[r²SCAN] PbYAgS2Se in Cmcm, on the lattice of BaYAgS2Se: min. optical phonon freq. at Γ (imag. as negative) = -60.27 1/cm
[GGA-PBEsol] ZrPtSi2 in R-3m: DOS near E_F (about ±0.2 eV) = 0.229 states/eV per atom, average electron speed at the Fermi level = 5.880 10⁵ m/s, polycrystalline shear modulus in the Voigt-Reuss-Hill approximation = 60.06 GPa, Young's modulus E in the Hill approximation = 160.3 GPa, elastic constant C11 = 287.6 GPa, elastic constant C12 = 144.1 GPa
[MACE-MPA-0 (machine-learned potential)] cubic Hf₂Ir₆C in Fm-3m, No. 225: v_L (polycrystal) = 4.702 km/s, shear sound speed (polycrystalline) = 2.533 km/s, elastic-constant Debye temperature T_D = 345.9 K
[LDA] Pb5SSeTe3 in R3m: polycrystalline shear modulus in the Voigt-Reuss-Hill approximation = 31.88 GPa, Young's modulus E in the Hill approximation = 79.66 GPa, VRH Poisson's ratio = 0.250, v_L (polycrystal) = 3.325 km/s, shear sound speed (polycrystalline) = 1.921 km/s
[r²SCAN] tetragonal Ga₄CN₂O in I-42m, No. 121: min. optical phonon freq. at Γ (imag. as negative) = 170.2 1/cm, mean high-frequency relative permittivity = 5.784, directionally averaged long-wavelength refractive index = 2.405, optical birefringence (extraordinary minus ordinary) = -0.002
[vdW-DF2] In2GaTe3 in P-3m1: average volume per atom = 34.3 A^3/atom
[HSE] monoclinic Cd₄TaNbN₆ in C2, No. 5: min. optical phonon freq. at Γ (imag. as negative) = 58.43 1/cm
[r²SCAN] cubic GaVO₄ in Fd-3m, No. 227 (remark: doubtful): m_e* = 2.16 m0